Q: What does BEEF-vdW, on RPBE's structures give for the Ag5 Hf12 Os4 Re5 (100) surface (Cmmm, No. 65)?
A: The adsorption energy of CO by BEEF-vdW is -0.21 eV.

Task: estimate the BEEF-vdW, on RPBE's structures result for the Ir3 Sb3 Te8 (010) surface (Cmcm, No. 63).
Answer: adsorption energy of CO by BEEF-vdW -0.05 eV, adsorption energy of COOH by BEEF-vdW 0.26 eV and adsorption energy of CO less that of COOH by BEEF-vdW -0.31 eV

Task: estimate the BEEF-vdW, on RPBE's structures result for the Al2 C2 Ta2 Zr1 (0001) surface (R-3m, No. 166) (slab: large).
Answer: adsorption energy of CO by BEEF-vdW -1.55 eV